Calculated properties

Formula  System  Functional  Remark  Result
gas-phase dissociation Ir(C5Me5) → Ir + C5Me5  -  PBE0-D3(BJ)//ωB97X-D3(BJ)  not checked against measurements; includes a large, rough spin-orbit shift; a ground state's spin is unsure  bond dissociation energy at 0 K 3.01 eV
CFCO(ads) on Cu(111)  -  rev-vdW-DF2  this method missed its lab check  formation energy (against H2O(g), CH4(g), HF(g) and H2(g)) 5.08 eV
SiCl2F2 adsorbate on a Si/Ti-terminated (131) slab of C54-type TiSi2 (bulk axes a < b < c)  -  rev-vdW-DF2  -  shortest bond from adsorbate F to surface Ti 2.25 Å; longest F-Si bond length within the adsorbate 1.62 Å; longest Si-Cl bond length within the adsorbate 2.02 Å
H⁻ + CHClBr⁺ ion-pair channel of gas-phase CH2ClBr under electron impact  -  B2GP-PLYP-D3(BJ)//ωB97X-D3(BJ)  not checked against measurements  thermochemical threshold energy at 0 K 11.63 eV
GaN(0001), with OH on three in four of the top Ga atoms and H2O on the rest, after adsorbing 3.8 HCl per nm²  1.05 nm² cell  r²SCAN+rVV10  a rebuilt layer, which a real surface needn't reach; the polar slab has an unscreened field; the starting surface has a lower form  mean Bader charge before the modification (surface N bonded to 1 H of the added atoms) -1.66 e; mean Bader charge after the modification (surface N bonded to 1 H of the added atoms) -1.51 e; mean length of the intact back bonds to Ga before the modification (surface N bonded to 1 H of the added atoms) 1.939 Å; mean length of the intact back bonds to Ga after the modification (surface N bonded to 1 H of the added atoms) 1.940 Å
low-cristobalite SiO2(101) carrying 4.9 Si-H moieties per nm²  reaction Si-H* + SiMe3(NMe2) → Si-SiMe3* + HNMe2 (SiMe3(NMe2) = (dimethylamino)trimethylsilane), supercell area 1.63 nm², p_gas = 10 Pa  transition-state theory on ωB97M-V//r²SCAN+rVV10  r2SCAN+rVV10 missed its lab check on sticking probabilities; with estimated vibrations  log10 of the net rate per site in s⁻¹, ignoring competing reactions (150 °C) -21.4; log10 of the net rate per site in s⁻¹, ignoring competing reactions (250 °C) -17.8; log10 of the net rate per site in s⁻¹, ignoring competing reactions (350 °C) -15.4; log10 of the net rate per site in s⁻¹, ignoring competing reactions (450 °C) -13.6
bare MgO(100)  Cl atom (bonded to Hf, and to Mg of the surface; one of 4 alike) of intact adsorbed HfCl4, coverage 0.71 per nm²  HSE06 ΔSCF on r²SCAN+rVV10 geometries  not checked against measurements; a bond of the surface opens  core-level Cl 2p3/2 binding-energy shift (relative to Cl bonded to Hf in gaseous HfCl4) -2.65 eV
single gas-phase pair of neutral F and Br atoms  Φ = V/V_C, with V_C the bare-nucleus Coulomb repulsion, lowest electronic state found  scalar-relativistic r²SCAN  not checked against measurements  screening function (0.15 Å apart) 0.346; screening function (0.2 Å apart) 0.267; screening function (0.25 Å apart) 0.214; screening function (0.3 Å apart) 0.169; screening function (0.35 Å apart) 0.134; screening function (0.4 Å apart) 0.107